Calculated properties

TlBSe₃ (Cc, monoclinic) was studied in r²SCAN's bands fitted to HSE06's (with spin-orbit coupling), where its SOC-included HSE06 gap of the input bands equals 1.47 eV.
Within r²SCAN's bands fitted to HSE06's (with spin-orbit coupling), Lu₆WO₁₂ (R3̄, rhombohedral) (temperature: 900, bands: hse06, carriers: electrons, doping: 19) is found to have a SOC-included HSE06 gap of the input bands of 4.39 eV.
Within r²SCAN's bands fitted to HSE06's (with spin-orbit coupling), Ga₂SnTe (I4̄2d, tetragonal) is found to have a SOC-included HSE06 gap of the input bands of 0.56 eV.
AuScS2 (R-3m) was studied in r²SCAN's bands fitted to HSE06's (with spin-orbit coupling), where its SOC-included HSE06 gap of the input bands equals 2.00 eV.